{"formula": "bare Pt(111)", "case": "C atom (in C2H5Zn; bonded to 3 H and C) of the adsorbed product of the step ZnEt2 → ZnEt* + Et*, coverage 0.94 per nm²", "xc": "PBEsol ΔSCF on r2SCAN+rVV10 geometries", "remark": "its lab check passed, but had no case like this; the program warned about the relaxation's electronic state; the product may have lower forms", "C 1s core-level binding energy relative to EF (calibrated against one experimental peak) [eV]": 283.67}